First-principles data

When a vacuum-separated Hf$_{0.5}$Zr$_{0.5}$O$_2$ (001) slab containing 5 cation planes and constructed from the tetragonal structure (space group P42/nmc) (indices in the a, b, c = 3.6, 3.6, 5.2 Å setting, Hf/Zr alternating plane by plane, adsorbate-free) is calculated with r2SCAN+rVV10 (remark: not checked against measurements), the average Bader charge on the cations of cation plane 1, counting inwards from the surface (mean of the two sides) is 2.59 e, the average Bader charge on the cations of cation plane 2, counting inwards from the surface (mean of the two sides) is 2.66 e and the average Bader charge on the cations of cation plane 3, counting inwards from the surface (mean of the two sides) is 2.67 e.